Simulation summary

With PET-OMat-S (machine-learned potential), we obtain for cubic IrPTe (space group P213) a shear modulus (Hill average) of 98.91 GPa, a Young's modulus (Hill average) of 245.4 GPa, an elastic constant C11 of 321.4 GPa, an elastic constant C12 of 75.59 GPa, an elastic constant C44 of 85.51 GPa and a Poisson's ratio (Hill average) of 0.240.
With MACE-MPA-0 (machine-learned potential), we obtain for monoclinic Y4VP2Se (space group P2/m) a shear modulus (Hill average) of 32.96 GPa, a Young's modulus (Hill average) of 85.56 GPa, a Poisson's ratio (Hill average) of 0.298, a longitudinal speed of sound in a polycrystal of 4.937 km/s, a transverse speed of sound in a polycrystal of 2.648 km/s and an elastic Debye temperature of 304.5 K.
With PBEsol, we obtain for monoclinic CsK3Au2As2 (space group Pm) a shear modulus (Hill average) of 8.73 GPa, a Young's modulus (Hill average) of 23.01 GPa, a Poisson's ratio (Hill average) of 0.318, a longitudinal speed of sound in a polycrystal of 2.463 km/s and a transverse speed of sound in a polycrystal of 1.273 km/s.
Calculations on rhombohedral Mg2Hg2ZnTe5 (space group R3m) with PET-OMat-S (machine-learned potential) yield a shear modulus (Hill average) of 13.27 GPa, a Young's modulus (Hill average) of 35.29 GPa, an elastic constant C11 of 55.88 GPa, an elastic constant C12 of 25.80 GPa, an elastic constant C13 of 21.90 GPa and an elastic constant C33 of 60.46 GPa.
With MACE-MPA-0 (machine-learned potential), we obtain for Si5GeP8 (space group R-3m) a shear modulus (Hill average) of 34.71 GPa, a Young's modulus (Hill average) of 94.07 GPa, a highest zone-centre vibration of the computed cell of 423.3 cm⁻¹, an energy of mixing from Ge3P4 and Si3P4 in the Fd-3m structure of 13.83 meV/atom, a Poisson's ratio (Hill average) of 0.355 and a longitudinal speed of sound in a polycrystal of 7.057 km/s.
With MACE-MPA-0 (machine-learned potential), we obtain for TaRu2Al3 (space group P4mm) a shear modulus (Hill average) of 98.45 GPa, a Young's modulus (Hill average) of 252.3 GPa, an elastic constant C11 of 323.5 GPa, an elastic constant C12 of 153.9 GPa, an elastic constant C13 of 134.0 GPa and an elastic constant C33 of 257.0 GPa.
Calculations on KLiCdTe2 (space group P3m1) with PET-MAD-S 1.6 (machine-learned potential) yield a shear modulus (Hill average) of 12.32 GPa, a Young's modulus (Hill average) of 31.59 GPa, an elastic constant C11 of 44.99 GPa, an elastic constant C12 of 16.93 GPa, an elastic constant C13 of 13.99 GPa and an elastic constant C33 of 38.57 GPa.
With PET-OMat-S (machine-learned potential), we obtain for Ta2MoN3 (space group P-62c) a shear modulus (Hill average) of 145.7 GPa, a Young's modulus (Hill average) of 377.1 GPa, an elastic constant C11 of 466.8 GPa, an elastic constant C12 of 243.8 GPa, an elastic constant C13 of 182.0 GPa and an elastic constant C33 of 600.5 GPa.
Calculations on Ti3CuN (space group P63/mmc) with PET-OMat-S (machine-learned potential) yield a shear modulus (Hill average) of 48.43 GPa, a Young's modulus (Hill average) of 130.9 GPa, an elastic constant C11 of 256.9 GPa, an elastic constant C12 of 104.0 GPa, an elastic constant C13 of 85.23 GPa and an elastic constant C33 of 258.2 GPa.
With PET-OMat-S (machine-learned potential), we obtain for monoclinic CsInI2 (space group C2/c) a shear modulus (Hill average) of 3.27 GPa, a Young's modulus (Hill average) of 8.36 GPa, a Poisson's ratio (Hill average) of 0.278, a longitudinal speed of sound in a polycrystal of 1.672 km/s, a transverse speed of sound in a polycrystal of 0.927 km/s and an elastic Debye temperature of 81.00 K.
Calculations on tetragonal Hg3SSe2 (space group I-4m2) with Stillinger-Weber (force field) yield a shear modulus (Hill average) of 20.38 GPa, a Young's modulus (Hill average) of 54.59 GPa, an elastic constant C11 of 86.47 GPa, an elastic constant C12 of 37.09 GPa, an elastic constant C13 of 46.37 GPa and an elastic constant C33 of 76.79 GPa.
With MACE-MPA-0 (machine-learned potential), we obtain for tetragonal Zn9Li (space group P4/mmm) (remark: doubtful: the cell is unstable against strain in DFT) a shear modulus (Hill average) of 8.41 GPa, a Young's modulus (Hill average) of 24.01 GPa, an elastic constant C11 of 71.53 GPa, an elastic constant C12 of 53.01 GPa, an elastic constant C13 of 42.73 GPa and an elastic constant C33 of 74.90 GPa.
With GFN1-xTB (tight binding), we obtain for orthorhombic SnGe4Si (space group Imm2) a shear modulus (Hill average) of 28.60 GPa, a Young's modulus (Hill average) of 75.54 GPa, a Poisson's ratio (Hill average) of 0.321, a Vickers hardness (empirical estimate) of 4.319 GPa, a longitudinal speed of sound in a polycrystal of 4.746 km/s and a transverse speed of sound in a polycrystal of 2.440 km/s.
Calculations on HfV2C2 (space group R-3m) with SevenNet-l3i5 (machine-learned potential) yield a shear modulus (Hill average) of 101.2 GPa, a Young's modulus (Hill average) of 253.7 GPa, an elastic constant C11 of 388.5 GPa, an elastic constant C12 of 133.4 GPa, an elastic constant C13 of 86.92 GPa and an elastic constant C33 of 224.5 GPa.
Calculations on CdHg2Zn2Se5 (space group R3m) with PBEsol yield a shear modulus (Hill average) of 17.82 GPa, a Young's modulus (Hill average) of 48.24 GPa, an elastic constant C11 of 76.42 GPa, an elastic constant C12 of 42.91 GPa, an elastic constant C13 of 39.53 GPa and an elastic constant C33 of 100.5 GPa.
With SevenNet-0 (machine-learned potential), we obtain for tetragonal CaGaInS4 (space group P4/nbm) a shear modulus (Hill average) of 8.74 GPa, a Young's modulus (Hill average) of 24.20 GPa, an elastic constant C11 of 37.54 GPa, an elastic constant C12 of 36.22 GPa, an elastic constant C13 of 18.10 GPa and an elastic constant C33 of 108.0 GPa.